DFT results

- HfSiO4 [I41md]: LDA (remark: doubtful: it includes the strain energy of another functional's geometry) energy of mixing ΔE_mix (reference states: HfO2 and SiO2, both in space group P42/mnm) 161.5 meV per atom